Calculated properties

Task: estimate the rev-vdW-DF2 result for an ordered monolayer of the phosphonic acid C10H6F17O3P (R-PO(OH)2 → RPO3* + H2, R = 1H,1H,2H,2H-perfluorodecyl) on bare Cu(100) substrate (remark: not checked against measurements; a small difference, which magnifies errors).
Answer: ΔE per added molecule (2.25 → 2.63 molecules/nm², ΔE < 0 favorable) -2.2 eV and ΔE per added molecule (2.63 → 3.16 molecules/nm², ΔE < 0 favorable) -1.8 eV

Task: estimate the r2SCAN+rVV10 on rev-vdW-DF2 geometries result for an ordered monolayer of the phosphonic acid C6H7O3P (R-PO(OH)2 → RPO3* + H2, R = phenyl) on bare Ru(0001) substrate (remark: not checked against measurements; a small difference, which magnifies errors).
Answer: ΔE per added molecule (3.17 → 3.97 molecules/nm², ΔE < 0 favorable) -3.4 eV and ΔE per added molecule (3.97 → 4.54 molecules/nm², ΔE < 0 favorable) -2.2 eV